Relaxed structures from a DFT study of these cases:
- an S vacancy with added NH near the interface of amorphous Al2O3 on monolayer MoS2
- an S vacancy near the interface of amorphous Al2O3 on monolayer MoS2

They can include metastable forms and reference structures, such as a clean host or a free molecule. Learned potentials proposed many of the starting structures, and made any amorphous part.

A periodic cell (Al60H9Mo16NO94S31, charge -2), relaxed in r2SCAN+rVV10:
211
Lattice="12.6898 0 0 0 10.9897 0 0 0 19.6064" pbc="T T T"
S 3.657 7.251 1.361
S 3.619 1.771 1.487
S 6.852 1.785 1.492
S 2.033 4.518 1.534
S 5.233 4.512 1.516
S 8.409 4.511 1.544
S 0.471 7.257 1.533
S 9.984 1.749 1.571
S 0.44 1.763 1.633
S 11.573 4.512 1.554
S 6.808 7.269 1.582
S 9.97 7.271 1.572
S 2.075 9.989 1.566
S 5.234 9.968 1.561
S 8.361 9.979 1.6
S 11.518 9.994 1.598
Mo 5.244 0.875 2.964
Mo 2.145 6.386 3.045
Mo 2.079 0.848 3.101
Mo 11.56 0.835 3.146
Mo 8.371 0.853 3.109
Mo 0.466 3.618 3.13
Mo 3.638 3.589 3.064
Mo 6.817 3.591 3.085
Mo 9.987 3.598 3.113
Mo 8.402 6.313 3.115
Mo 11.578 6.345 3.103
Mo 5.142 6.357 3.055
Mo 3.667 8.952 3.079
Mo 0.457 9.072 3.105
Mo 6.75 9.066 3.198
Mo 9.958 9.078 3.158
N 3.643 7.216 4.104
S 3.701 1.723 4.601
S 6.755 1.731 4.64
S 5.194 4.525 4.628
S 2.099 4.564 4.641
S 0.535 7.239 4.649
S 2.084 9.941 4.61
S 0.493 1.762 4.682
S 9.967 1.767 4.665
S 8.386 4.482 4.673
S 11.574 4.54 4.655
S 6.763 7.18 4.676
S 9.984 7.235 4.686
S 8.367 10.016 4.711
S 11.577 9.986 4.692
S 5.118 9.678 4.942
H 4.985 8.517 5.714
H 2.039 10.701 6.587
H 8.332 6.979 6.788
H 8.849 1.55 6.948
H 3.164 2.298 7.304
O 11.366 3.478 7.336
O 2.211 2.627 7.395
O 2.224 10.917 7.521
O 8.516 6.889 7.738
O 9.324 1.525 7.785
O 4.71 2.057 7.831
O 11.644 6.517 7.762
O 10.528 9.116 7.751
O 12.277 0.633 7.853
O 0.715 8.874 7.919
Al 11.077 1.965 8.045
O 6.677 4.558 8.054
O 3.904 4.824 8.074
O 1.074 5.322 8.089
Al 12.012 4.809 8.185
Al 10.226 7.503 8.219
Al 1.258 1.333 8.272
Al 0.728 7.112 8.313
O 2.722 7.578 8.34
Al 11.974 9.867 8.262
Al 5.278 3.617 8.413
Al 2.275 4.099 8.41
O 4.563 9.914 8.438
Al 2.462 9.371 8.481
Al 7.132 6.084 8.631
O 5.632 7.155 8.595
Al 5.179 0.622 8.703
Al 3.978 6.441 8.76
O 6.838 1.087 9.175
O 0.468 2.744 9.281
Al 8.585 1.424 9.432
Al 5.524 8.748 9.374
O 2.274 1.109 9.723
O 10.662 1.927 9.803
O 11.574 4.721 9.918
O 10.104 7.16 9.93
O 0.215 7.275 10.038
O 2.694 3.815 10.105
O 12.019 9.932 10.068
O 5.289 3.431 10.226
O 9.308 10.981 10.206
O 7.581 6.193 10.349
O 6.873 9.343 10.282
O 2.132 9.652 10.261
O 4.836 0.574 10.513
O 3.74 6.176 10.527
Al 1.689 2.506 10.647
O 8.015 2.567 10.685
Al 11.806 3.059 10.683
Al 11.061 0.258 10.813
Al 11.526 6.303 10.766
Al 6.205 1.934 10.882
O 4.628 8.595 10.884
Al 0.549 8.815 10.929
Al 3.112 0.154 10.954
Al 4.029 4.475 11.126
Al 8.201 10.068 11.156
Al 8.943 7.109 11.346
O 12.477 1.183 11.416
Al 3.417 7.571 11.629
O 0.565 3.31 11.849
Al 6.834 5.6 11.825
Al 5.604 9.948 11.77
O 9.168 8.797 11.879
O 7.03 0.171 12.039
O 2.56 1.676 12.138
Al 8.843 3.116 12.105
O 10.584 3.436 12.076
O 10.225 6.152 12.121
O 1.756 7.923 12.145
O 12.566 5.708 12.3
O 5.306 4.983 12.358
O 12.057 8.432 12.374
O 3.885 10.357 12.423
O 10.56 10.81 12.546
O 2.898 4.367 12.634
O 5.838 2.287 12.657
O 7.702 4.304 12.709
O 7.748 6.783 12.777
Al 0.689 1.613 12.89
Al 1.029 4.458 13.13
Al 10.957 4.877 13.111
Al 10.547 9.105 13.081
O 8.788 1.798 13.245
Al 0.473 7.17 13.169
O 6.196 9.017 13.204
O 4.023 7.149 13.284
O 1.352 0.044 13.71
Al 10.297 1.06 13.74
Al 7.055 1.245 13.654
Al 3.197 2.711 13.655
Al 6.043 3.814 13.764
Al 3.096 10.805 13.866
Al 3.465 5.586 13.997
O 11.979 1.562 14.123
Al 8.123 5.697 14.126
O 1.466 2.863 14.165
O 1.608 5.876 14.161
Al 4.91 8.377 14.193
O 9.641 4.748 14.335
O 12.194 4.352 14.354
O 9.457 8.621 14.51
O 3.719 1.263 14.648
O 4.288 3.897 14.567
O 12.143 7.154 14.712
O 6.566 5.247 14.818
Al 7.489 9.14 14.792
O 6.946 10.896 14.838
O 6.847 2.603 14.859
O 3.651 9.488 14.926
O 11.678 9.76 14.933
Al 0.248 10.947 15.077
O 9.765 0.45 15.257
Al 12.581 2.823 15.426
O 6.029 8.261 15.533
Al 0.044 5.638 15.711
O 3.762 6.011 15.73
O 8.463 6.535 15.749
Al 10.098 7.142 15.822
Al 12.548 8.374 16.028
Al 9.883 4.346 16.077
O 1.175 9.593 16.093
Al 10.044 9.816 16.062
O 0.515 1.269 16.266
O 10.795 2.825 16.282
Al 4.084 1.403 16.399
O 10.992 5.678 16.422
O 0.656 4.112 16.541
Al 4.265 4.418 16.461
Al 2.884 9.528 16.515
O 8.259 9.618 16.457
Al 6.976 2.74 16.628
Al 7.05 5.481 16.604
Al 7.068 0.008 16.692
Al 9.84 1.401 16.736
O 0.986 6.968 16.686
O 3.299 2.918 16.801
O 8.302 4.114 16.806
O 10.905 8.353 16.804
O 5.729 1.294 16.899
Al 2.702 6.644 17.027
O 5.849 4.08 17.052
O 3.004 0.181 17.199
O 8.146 1.436 17.181
Al 5.578 8.079 17.229
O 3.648 8.16 17.336
O 10.58 10.986 17.507
Al 1.964 3.739 17.632
Al 1.365 0.769 17.707
O 6.299 6.629 17.683
O 5.968 9.772 17.744
O 2.949 5.146 17.899
H 11.337 10.817 18.102
O 1.49 2.331 18.594
H 5.607 10.122 18.572
O 0.364 10.668 18.569
H 0.605 10.254 19.403
H 1.029 2.31 19.469

A periodic cell (Al60H9Mo16NO94S31, charge -2), relaxed in r2SCAN+rVV10:
211
Lattice="12.6898 0 0 0 10.9897 0 0 0 19.6064" pbc="T T T"
S 3.7 7.183 1.332
S 3.705 1.699 1.519
S 6.875 1.697 1.534
S 2.097 4.449 1.533
S 8.457 4.432 1.523
S 11.631 4.413 1.487
S 5.29 4.452 1.508
S 0.543 7.205 1.525
S 6.857 7.189 1.511
S 9.977 7.217 1.476
S 5.282 9.94 1.508
S 8.456 9.944 1.533
S 0.496 1.691 1.628
S 10.053 1.665 1.557
S 2.105 9.916 1.566
S 11.626 9.909 1.598
Mo 11.578 6.297 2.942
Mo 2.209 6.34 3.043
Mo 5.205 6.323 3.026
Mo 3.727 8.911 3.029
Mo 2.14 0.796 3.094
Mo 5.281 0.782 3.08
Mo 8.447 0.775 3.102
Mo 11.627 0.754 3.142
Mo 3.709 3.538 3.07
Mo 6.868 3.536 3.083
Mo 10.051 3.527 3.076
Mo 0.522 3.558 3.112
Mo 8.442 6.269 3.066
Mo 6.865 9.021 3.074
Mo 10.014 8.995 3.1
Mo 0.552 8.957 3.167
N 3.726 7.2 4.075
S 3.719 1.712 4.633
S 8.46 4.446 4.632
S 2.157 4.507 4.622
S 5.262 4.501 4.624
S 11.638 4.552 4.585
S 6.819 7.182 4.625
S 10.07 7.164 4.626
S 2.191 9.906 4.612
S 5.259 9.894 4.624
S 0.543 1.707 4.672
S 6.854 1.703 4.654
S 10.041 1.708 4.655
S 8.436 9.923 4.655
S 11.621 9.894 4.688
S 0.869 7.247 4.9
H 1.982 7.692 5.625
H 2.025 10.71 6.58
H 8.319 6.979 6.772
H 8.82 1.562 6.938
H 3.151 2.306 7.315
O 11.346 3.488 7.322
O 2.195 2.635 7.391
O 2.197 10.927 7.515
O 8.497 6.895 7.724
O 12.253 0.643 7.846
O 9.297 1.538 7.773
O 4.689 2.065 7.822
O 11.623 6.529 7.765
O 10.502 9.128 7.75
O 0.693 8.882 7.917
Al 11.051 1.976 8.03
O 6.656 4.566 8.045
O 3.882 4.833 8.067
O 1.052 5.332 8.083
Al 11.988 4.818 8.173
Al 10.202 7.512 8.212
Al 1.232 1.344 8.265
Al 0.699 7.12 8.317
O 2.7 7.588 8.341
Al 11.95 9.877 8.254
Al 5.257 3.626 8.408
Al 2.252 4.109 8.405
O 4.534 9.926 8.433
Al 2.443 9.382 8.478
Al 7.112 6.093 8.62
O 5.61 7.163 8.587
Al 5.155 0.631 8.7
Al 3.957 6.449 8.755
O 6.816 1.098 9.167
O 0.448 2.755 9.274
Al 8.563 1.436 9.424
Al 5.5 8.757 9.362
O 2.252 1.118 9.715
O 10.638 1.938 9.79
O 11.552 4.729 9.908
O 10.079 7.168 9.923
O 0.191 7.285 10.038
O 2.673 3.824 10.098
O 11.996 9.942 10.062
O 9.285 0.002 10.196
O 5.268 3.439 10.219
O 7.558 6.202 10.34
O 6.848 9.355 10.27
O 2.108 9.662 10.256
O 4.813 0.584 10.508
O 3.719 6.184 10.521
Al 1.668 2.516 10.639
O 7.994 2.578 10.677
Al 11.784 3.067 10.673
Al 11.037 0.268 10.804
Al 11.501 6.309 10.758
Al 3.088 0.164 10.947
Al 6.185 1.943 10.876
O 4.604 8.604 10.873
Al 0.526 8.826 10.925
Al 4.008 4.483 11.12
Al 8.176 10.078 11.145
Al 8.919 7.117 11.338
O 12.451 1.196 11.408
Al 3.394 7.581 11.621
O 0.543 3.32 11.841
Al 6.812 5.609 11.817
Al 5.581 9.959 11.758
O 9.142 8.807 11.868
O 7.007 0.183 12.027
O 2.538 1.685 12.13
Al 8.823 3.126 12.098
O 10.563 3.445 12.068
O 10.201 6.16 12.115
O 1.734 7.933 12.14
O 12.542 5.716 12.294
O 5.285 4.991 12.351
O 12.034 8.443 12.37
O 3.862 10.365 12.414
O 10.537 10.819 12.537
O 5.816 2.297 12.65
O 2.877 4.376 12.627
O 7.681 4.314 12.701
O 7.726 6.792 12.769
Al 0.666 1.623 12.882
Al 1.007 4.467 13.123
Al 10.936 4.885 13.104
Al 10.52 9.114 13.07
O 8.767 1.807 13.236
Al 0.45 7.179 13.163
O 6.175 9.028 13.19
O 4.002 7.157 13.275
Al 7.034 1.254 13.645
Al 3.176 2.72 13.647
O 1.33 0.053 13.7
Al 10.275 1.069 13.732
Al 6.022 3.824 13.757
Al 3.074 10.813 13.857
Al 3.442 5.596 13.99
O 11.957 1.57 14.116
Al 8.103 5.705 14.117
O 1.445 2.871 14.157
O 1.585 5.886 14.154
Al 4.891 8.387 14.18
O 12.173 4.36 14.348
O 9.62 4.755 14.328
O 9.434 8.632 14.499
O 3.698 1.271 14.638
O 4.267 3.905 14.559
O 12.118 7.162 14.707
O 6.546 5.256 14.811
Al 7.471 9.148 14.781
O 6.926 10.904 14.827
O 6.826 2.612 14.851
O 3.634 9.497 14.916
O 11.656 9.77 14.931
Al 0.228 10.956 15.069
O 9.742 0.458 15.249
Al 12.561 2.831 15.419
O 6.011 8.265 15.518
Al 0.023 5.645 15.706
O 3.74 6.02 15.723
O 8.444 6.544 15.74
Al 10.08 7.148 15.814
Al 12.527 8.383 16.022
Al 9.863 4.353 16.07
O 1.157 9.599 16.078
Al 10.024 9.824 16.055
O 0.497 1.277 16.258
O 10.775 2.832 16.275
Al 4.065 1.411 16.388
O 10.972 5.684 16.417
O 8.238 9.626 16.448
O 0.636 4.118 16.536
Al 4.244 4.427 16.452
Al 2.865 9.534 16.504
Al 6.956 2.75 16.619
Al 7.03 5.49 16.596
Al 7.048 0.018 16.679
Al 9.82 1.409 16.728
O 0.965 6.976 16.678
O 3.28 2.925 16.792
O 8.281 4.122 16.799
O 10.883 8.361 16.796
O 5.709 1.302 16.89
O 5.828 4.089 17.045
Al 2.681 6.652 17.022
O 2.988 0.187 17.189
O 8.125 1.445 17.173
Al 5.557 8.086 17.212
O 3.629 8.168 17.327
O 10.557 0.004 17.501
Al 1.945 3.746 17.627
Al 1.349 0.774 17.699
O 6.279 6.639 17.673
O 5.945 9.781 17.725
O 2.929 5.153 17.892
H 11.321 10.826 18.088
H 5.563 10.148 18.536
O 0.346 10.669 18.548
O 1.485 2.332 18.591
H 0.551 10.241 19.384
H 1.029 2.306 19.468

A periodic cell (Al60H9Mo16NO94S31, charge -1, net moment 1 μB), relaxed in r2SCAN+rVV10:
211
Lattice="12.6898 0 0 0 10.9897 0 0 0 19.6064" pbc="T T T"
S 3.625 7.178 1.397
S 3.616 1.697 1.533
S 6.782 1.704 1.548
S 2.009 4.436 1.539
S 5.203 4.436 1.518
S 11.544 4.451 1.548
S 0.43 7.194 1.5
S 6.793 7.188 1.526
S 9.943 7.202 1.55
S 2.039 9.943 1.531
S 5.211 9.945 1.514
S 8.371 9.948 1.546
S 0.414 1.717 1.623
S 9.951 1.707 1.565
S 8.367 4.447 1.552
S 11.502 9.948 1.562
Mo 2.069 6.307 3.019
Mo 5.157 6.289 3.034
Mo 3.629 8.955 3.021
Mo 2.038 0.781 3.095
Mo 5.192 0.773 3.089
Mo 8.356 0.784 3.107
Mo 11.527 0.777 3.127
Mo 3.611 3.538 3.082
Mo 6.77 3.539 3.102
Mo 9.956 3.549 3.11
Mo 0.44 3.566 3.131
Mo 8.356 6.278 3.1
Mo 11.551 6.291 3.082
Mo 0.429 9.015 3.067
Mo 6.781 9.02 3.083
Mo 9.942 9.027 3.115
N 3.616 7.184 4.115
S 3.619 1.699 4.633
S 2.063 4.522 4.636
S 5.168 4.49 4.634
S 11.543 4.494 4.645
S 0.5 7.192 4.616
S 6.723 7.188 4.634
S 2.057 9.873 4.58
S 5.165 9.893 4.623
S 0.451 1.704 4.667
S 6.763 1.7 4.658
S 9.944 1.713 4.658
S 8.358 4.452 4.663
S 9.957 7.193 4.652
S 8.349 9.937 4.662
S 11.555 9.924 4.658
H 3.606 7.186 5.133
H 2.018 10.668 6.55
H 8.342 6.956 6.754
H 9.006 1.813 7.002
H 3.192 2.334 7.292
O 11.362 3.512 7.336
O 2.226 2.643 7.357
O 2.272 10.915 7.456
O 11.643 6.588 7.694
O 8.511 6.894 7.707
O 10.532 9.158 7.672
O 12.331 0.648 7.831
O 9.421 1.607 7.846
O 4.705 2.046 7.785
O 0.744 8.901 7.862
O 6.637 4.562 8.018
Al 11.198 2.014 8.131
O 3.848 4.799 8.102
Al 11.992 4.893 8.108
O 1.062 5.347 8.056
Al 1.321 1.32 8.221
Al 10.218 7.557 8.179
Al 11.988 9.879 8.211
Al 0.751 7.147 8.281
O 2.733 7.578 8.28
Al 5.241 3.612 8.396
O 4.545 9.895 8.43
Al 2.192 4.065 8.464
Al 2.508 9.381 8.452
Al 7.121 6.081 8.601
O 5.612 7.141 8.583
Al 5.15 0.615 8.684
Al 3.954 6.423 8.765
O 6.819 1.073 9.125
O 0.496 2.777 9.221
Al 8.537 1.401 9.393
Al 5.529 8.735 9.368
O 2.343 1.105 9.664
O 11.568 4.836 9.848
O 10.844 1.935 9.901
O 10.102 7.231 9.892
O 0.242 7.314 9.999
O 12.016 9.909 10.003
O 9.354 0.041 10.17
O 5.254 3.401 10.197
O 2.632 3.773 10.152
O 6.894 9.348 10.246
O 2.163 9.648 10.228
O 7.598 6.203 10.308
O 4.852 0.55 10.501
O 3.696 6.174 10.523
Al 1.623 2.401 10.647
O 8.015 2.575 10.631
Al 11.791 3.265 10.645
Al 11.529 6.406 10.742
Al 11.2 0.293 10.801
Al 3.122 0.147 10.944
Al 6.196 1.931 10.856
O 4.654 8.573 10.89
Al 0.573 8.854 10.898
Al 3.995 4.461 11.109
Al 8.233 10.102 11.099
Al 8.938 7.154 11.313
O 0.122 0.948 11.383
Al 3.42 7.57 11.637
Al 5.628 9.955 11.749
O 0.498 3.26 11.833
Al 6.839 5.617 11.78
O 9.175 8.839 11.854
O 7.054 0.183 11.999
O 10.566 3.527 12.015
O 2.608 1.679 12.135
Al 8.845 3.13 12.053
O 10.236 6.224 12.092
O 1.761 7.945 12.139
O 12.57 5.714 12.249
O 5.316 4.979 12.292
O 12.053 8.431 12.317
O 3.904 10.352 12.42
O 10.631 10.848 12.498
O 5.865 2.289 12.625
O 2.876 4.393 12.638
O 7.71 4.321 12.672
O 7.743 6.804 12.736
Al 0.742 1.559 12.904
Al 10.562 9.136 13.042
Al 1.005 4.445 13.093
Al 10.95 4.936 13.082
Al 0.461 7.181 13.134
O 8.819 1.816 13.199
O 6.21 9.029 13.186
O 4.013 7.144 13.316
Al 7.083 1.256 13.62
Al 3.208 2.715 13.618
Al 10.318 1.068 13.71
Al 6.083 3.827 13.694
O 1.409 0.047 13.771
Al 3.146 10.83 13.874
Al 3.393 5.606 14.014
O 11.999 1.568 14.082
O 1.479 2.867 14.136
Al 8.119 5.735 14.097
O 1.561 5.891 14.142
Al 4.919 8.403 14.173
O 12.185 4.356 14.307
O 9.643 4.798 14.304
O 4.334 3.896 14.493
O 9.46 8.661 14.469
O 3.743 1.3 14.656
O 12.093 7.158 14.668
O 6.879 2.626 14.821
O 6.565 5.263 14.796
Al 7.499 9.15 14.762
O 6.952 10.912 14.805
O 3.675 9.51 14.935
O 11.701 9.762 14.895
Al 0.268 10.944 15.093
O 9.774 0.448 15.216
Al 12.596 2.835 15.388
O 6.037 8.254 15.505
Al 0.059 5.647 15.669
O 8.474 6.575 15.711
O 3.656 5.896 15.801
Al 10.135 7.137 15.76
Al 9.913 4.352 16.034
Al 12.546 8.38 15.996
Al 10.038 9.812 16.027
O 1.167 9.613 16.132
O 10.808 2.826 16.231
O 0.51 1.291 16.254
Al 4.402 4.35 16.274
Al 4.086 1.44 16.411
O 11.012 5.678 16.398
O 8.254 9.633 16.433
O 0.68 4.12 16.484
Al 2.886 9.538 16.513
Al 7.024 2.759 16.589
Al 7.097 5.515 16.585
O 0.968 7 16.626
Al 7.072 0.027 16.654
Al 9.859 1.403 16.692
O 3.348 3.009 16.814
O 8.339 4.138 16.774
O 10.902 8.359 16.766
O 5.742 1.325 16.879
O 5.907 4.097 17.039
O 8.166 1.448 17.146
Al 2.649 6.631 17.107
O 3.006 0.21 17.198
Al 5.579 8.086 17.198
O 3.646 8.152 17.319
O 10.585 10.988 17.471
Al 1.971 3.822 17.631
Al 1.362 0.803 17.694
O 6.326 6.652 17.667
O 5.953 9.794 17.697
H 11.346 10.828 18.065
O 2.679 5.281 18.17
H 5.52 10.191 18.463
O 1.523 2.368 18.571
O 0.339 10.753 18.591
H 1.04 2.36 19.425
H 0.601 10.228 19.35

A periodic cell (Al60H9Mo16NO94S31, charge -1, net moment 1 μB), relaxed in r2SCAN+rVV10:
211
Lattice="12.6898 0 0 0 10.9897 0 0 0 19.6064" pbc="T T T"
S 3.591 7.17 1.315
S 3.595 1.689 1.506
S 6.758 1.686 1.52
S 9.929 1.668 1.542
S 1.987 4.444 1.516
S 5.176 4.44 1.493
S 8.339 4.43 1.513
S 11.511 4.407 1.484
S 0.415 7.19 1.537
S 6.747 7.181 1.5
S 9.882 7.207 1.487
S 2.012 9.918 1.539
S 5.174 9.926 1.5
S 8.348 9.931 1.53
S 0.384 1.696 1.605
S 11.504 9.921 1.572
Mo 2.104 6.319 3.02
Mo 5.09 6.31 3.011
Mo 11.463 6.255 2.983
Mo 3.608 8.898 3.013
Mo 2.023 0.788 3.078
Mo 5.166 0.77 3.068
Mo 8.33 0.767 3.09
Mo 11.509 0.761 3.123
Mo 3.593 3.529 3.056
Mo 6.752 3.526 3.071
Mo 9.929 3.521 3.071
Mo 0.413 3.553 3.104
Mo 8.324 6.263 3.062
Mo 0.427 9.006 3.115
Mo 6.753 9.006 3.067
Mo 9.922 9.011 3.105
N 3.601 7.183 4.058
S 3.604 1.701 4.618
S 6.736 1.692 4.641
S 9.915 1.702 4.644
S 8.335 4.438 4.627
S 2.045 4.501 4.615
S 5.147 4.49 4.612
S 11.513 4.495 4.598
S 6.694 7.17 4.617
S 9.935 7.164 4.621
S 2.068 9.902 4.585
S 5.14 9.881 4.612
S 8.321 9.92 4.65
S 0.432 1.704 4.659
S 11.519 9.915 4.671
S 0.652 7.225 4.79
H 1.658 7.686 5.623
H 2.009 10.668 6.572
H 8.351 6.956 6.778
H 9.005 1.825 7.026
H 3.191 2.329 7.313
O 11.373 3.515 7.346
O 2.225 2.641 7.375
O 2.266 10.914 7.477
O 11.652 6.584 7.73
O 8.521 6.889 7.731
O 10.536 9.149 7.695
O 12.328 0.645 7.849
O 4.709 2.051 7.802
O 9.427 1.612 7.864
O 0.743 8.893 7.882
O 6.652 4.561 8.036
O 3.864 4.801 8.109
Al 12.002 4.887 8.138
O 1.072 5.348 8.08
Al 1.316 1.322 8.244
Al 11.206 2.022 8.155
Al 10.224 7.55 8.211
Al 11.989 9.877 8.237
Al 0.758 7.143 8.332
O 2.73 7.58 8.323
Al 5.255 3.614 8.413
O 4.551 9.904 8.443
Al 2.217 4.074 8.467
Al 2.514 9.385 8.477
Al 7.128 6.08 8.625
O 5.625 7.146 8.593
Al 5.16 0.621 8.702
Al 3.969 6.427 8.768
O 6.829 1.079 9.141
O 0.48 2.764 9.245
Al 8.55 1.407 9.419
Al 5.538 8.741 9.373
O 2.338 1.109 9.683
O 10.827 1.936 9.92
O 11.574 4.828 9.877
O 10.103 7.221 9.923
O 0.24 7.313 10.036
O 12.015 9.907 10.029
O 9.356 0.035 10.194
O 5.267 3.41 10.217
O 2.638 3.772 10.154
O 2.159 9.655 10.248
O 7.591 6.195 10.337
O 6.899 9.351 10.26
O 4.853 0.564 10.514
O 3.713 6.168 10.529
Al 1.627 2.41 10.664
O 8.019 2.573 10.661
Al 11.792 3.251 10.674
Al 11.189 0.289 10.826
Al 11.531 6.398 10.776
Al 6.2 1.933 10.884
O 4.657 8.579 10.887
Al 0.574 8.857 10.929
Al 3.125 0.156 10.961
Al 3.999 4.456 11.123
Al 8.232 10.1 11.123
Al 8.934 7.143 11.342
O 0.096 0.957 11.41
Al 3.427 7.573 11.632
Al 6.831 5.607 11.813
Al 5.628 9.949 11.764
O 0.505 3.264 11.855
O 9.171 8.832 11.879
O 7.05 0.184 12.017
O 10.57 3.52 12.046
Al 8.845 3.129 12.084
O 10.24 6.22 12.126
O 2.6 1.672 12.152
O 1.77 7.946 12.151
O 5.305 4.975 12.335
O 12.577 5.713 12.281
O 12.063 8.429 12.351
O 3.906 10.346 12.423
O 10.625 10.835 12.527
O 2.887 4.368 12.641
O 5.856 2.291 12.654
O 7.707 4.316 12.698
O 7.742 6.797 12.762
Al 0.747 1.558 12.923
Al 1.024 4.442 13.118
Al 10.958 4.93 13.112
Al 10.561 9.12 13.06
O 8.818 1.811 13.225
Al 0.489 7.176 13.16
O 6.215 9.027 13.203
O 4.033 7.146 13.286
Al 7.078 1.256 13.643
Al 10.318 1.063 13.734
Al 3.217 2.714 13.652
O 1.409 0.036 13.788
Al 6.057 3.824 13.753
Al 3.147 10.809 13.878
Al 3.457 5.589 13.997
O 12 1.563 14.106
Al 8.123 5.721 14.118
O 1.48 2.859 14.161
O 1.602 5.874 14.158
Al 4.93 8.374 14.186
O 12.197 4.357 14.338
O 9.645 4.784 14.328
O 9.478 8.637 14.499
O 3.762 1.274 14.65
O 4.303 3.906 14.56
O 12.151 7.162 14.701
O 6.572 5.259 14.812
Al 7.504 9.147 14.779
O 6.965 10.907 14.826
O 6.87 2.615 14.85
O 3.679 9.486 14.939
O 11.704 9.763 14.942
Al 0.274 10.941 15.114
O 9.778 0.448 15.244
Al 12.589 2.829 15.409
O 6.052 8.252 15.522
Al 0.061 5.644 15.694
O 3.76 6.01 15.733
O 8.467 6.559 15.742
Al 10.11 7.147 15.81
Al 12.558 8.373 16.03
Al 9.897 4.355 16.063
Al 10.057 9.816 16.054
O 1.181 9.599 16.154
O 0.517 1.286 16.277
O 10.804 2.831 16.259
Al 4.108 1.414 16.398
Al 4.289 4.421 16.441
O 11.007 5.684 16.413
O 0.665 4.116 16.527
Al 2.903 9.531 16.52
O 8.271 9.625 16.451
Al 6.998 2.756 16.618
Al 7.066 5.499 16.598
Al 7.089 0.021 16.675
Al 9.855 1.406 16.718
O 0.996 6.971 16.681
O 3.318 2.929 16.798
O 8.319 4.131 16.802
O 10.913 8.354 16.803
O 5.75 1.306 16.904
Al 2.711 6.648 17.032
O 5.867 4.092 17.051
O 3.026 0.19 17.207
O 8.165 1.449 17.172
Al 5.596 8.085 17.214
O 3.665 8.163 17.346
O 10.586 0.005 17.503
Al 1.977 3.753 17.612
Al 1.385 0.781 17.703
O 6.317 6.641 17.691
O 5.98 9.786 17.722
O 2.947 5.158 17.919
H 11.356 10.838 18.087
H 5.522 10.192 18.468
O 1.528 2.345 18.599
O 0.351 10.745 18.608
H 0.625 10.181 19.334
H 0.996 2.339 19.423
